First-principles data

- the aqueous equilibrium [Au(H2O)2]⁺ + C2O4²⁻ ⇌ [Au(C2O4)(H2O)]⁻ + H2O, ligand, in any protonation state: oxalate: DLPNO-CCSD(T)/CBS//B3LYP-D4 plus ωB97M-V/SMD solvation with no outer waters (remark: the same calculation in ωB97M-V/SMD missed its lab check; the method's mean absolute error on like measurements is 9.5 log units) decadic logarithm of the complexation constant at 25 °C 12.1
- [ZnF(H2O)5]⁺ + F⁻ ⇌ [ZnF2(H2O)4] + H2O in water: ωB97M-V/C-PCM//B3LYP-D4 with no outer waters (remark: the same calculation in ωB97M-V/SMD missed its lab check) decadic logarithm of the complexation constant at 25 °C 12.7
- inner-sphere complex formation in water ([SnF(H2O)5]³⁺ + F⁻ ⇌ [SnF2(H2O)4]²⁺ + H2O): r2SCAN-D4/SMD//B3LYP-D4 with no outer waters (remark: the same calculation in ωB97M-V/SMD missed its lab check; the method's mean absolute error on like measurements is 8.8 log units) decadic logarithm of the complexation constant at 25 °C 30.6
- the aqueous equilibrium [Pt(H2O)4]²⁺ + CH2N5⁻ ⇌ [Pt(CH3N5)(OH)(H2O)2]⁺ + H2O, ligand, in any protonation state: 5-aminotetrazolate: r2SCAN-D4/SMD//B3LYP-D4 with no outer waters (remark: the same calculation in ωB97M-V/SMD missed its lab check; the method's mean absolute error on like measurements is 8.8 log units) decadic logarithm of the complexation constant at 25 °C 25.6
- displacement of 2 H2O from [Ca(H2O)8]²⁺ by Cl⁻ to yield [CaCl(H2O)6]⁺ in water: PBE0-D3(BJ)/SMD//B3LYP-D4 with 12 explicit outer waters (remark: the same calculation in ωB97M-V/SMD missed its lab check; the method's mean absolute error on like measurements is 2.2 log units) decadic logarithm of the complexation constant at 25 °C 0.3
- the aqueous equilibrium [Cu(H2O)4]⁺ + C2H4NO2⁻ ⇌ [Cu(C2H4NO2)(H2O)] + 3 H2O, ligand, in any protonation state: glycinate: DLPNO-CCSD(T)/CBS//B3LYP-D4 plus ωB97M-V/SMD solvation with no outer waters (remark: the same calculation in ωB97M-V/SMD missed its lab check; the method's mean absolute error on like measurements is 9.5 log units) decadic logarithm of the complexation constant at 25 °C 14.8
- the aqueous equilibrium [Sc(H2O)7]³⁺ + HPO4²⁻ ⇌ [Sc(HPO4)(H2O)5]⁺ + 2 H2O, ligand, in any protonation state: phosphate: ωB97M-V/SMD//B3LYP-D4 with 12 explicit outer waters (remark: this method missed its lab check; the method's mean absolute error on like measurements is 1.8 log units) decadic logarithm of the complexation constant at 25 °C 8.5, ΔrG° at 25 °C -48.6 kJ/mol
- reaction [CeF2(H2O)6]⁺ + F⁻ ⇌ [CeF3(H2O)3] + 3 H2O in aqueous solution: PBE0-D3(BJ)/SMD//B3LYP-D4 with 12 explicit outer waters (remark: the same calculation in ωB97M-V/SMD missed its lab check; the method's mean absolute error on like measurements is 2.2 log units) decadic logarithm of the complexation constant at 25 °C -0.5
- displacement of 2 H2O from [Cu(H2O)6]²⁺(aq) by C3H6NO3⁻(aq) to form [Cu(C3H6NO3)(H2O)4]⁺(aq), ligand, in any protonation state: L-serinate: LC-ωPBE-D3(BJ)/SMD//B3LYP-D4 with no outer waters (remark: the same calculation in ωB97M-V/SMD missed its lab check; the method's mean absolute error on like measurements is 8.8 log units) decadic logarithm of the complexation constant at 25 °C 20.4
- the aqueous equilibrium [In(H2O)6]³⁺ + C2H3N ⇌ [In(C2H3N)(H2O)5]³⁺ + H2O, ligand, in any protonation state: acetonitrile: ωB97M-V/SMD//B3LYP-D4 with no outer waters (remark: this method missed its lab check; the method's mean absolute error on like measurements is 8.1 log units) decadic logarithm of the complexation constant at 25 °C -1.4, ΔrG° at 25 °C 8.1 kJ/mol
- reaction [Ce(H2O)8]³⁺ + C2H4NO2⁻ ⇌ [Ce(C2H4NO2)(H2O)7]²⁺ + H2O in aqueous solution, ligand, in any protonation state: glycinate: PBE0-D3(BJ)/SMD//B3LYP-D4 with 12 explicit outer waters (remark: the same calculation in ωB97M-V/SMD missed its lab check; the method's mean absolute error on like measurements is 2.2 log units) decadic logarithm of the complexation constant at 25 °C 3.9
- aqueous-phase ligand exchange [Pd(H2O)4]²⁺ + SO4²⁻ → [Pd(SO4)(H2O)3] + H2O, ligand, in any protonation state: sulfate: ωB97M-V/SMD//B3LYP-D4 with 12 explicit outer waters plus a DLPNO-CCSD(T) correction found without them (remark: the same calculation in ωB97M-V/SMD missed its lab check; the method's mean absolute error on like measurements is 2.3 log units; a structure keeps a stray imaginary mode) decadic logarithm of the complexation constant at 25 °C 9.8